DFT results

r2SCAN meta-GGA gives Y₂LaB₆ [R3̄m] (+3% biaxial strain in the (0001) plane, other dimensions held) an average nearest-neighbour interatomic distance of 2.131 Å, a d_min(Y–first shell) of 2.792 Å and a longest center-to-vertex distance in the Y coordination polyhedron of 2.799 Å.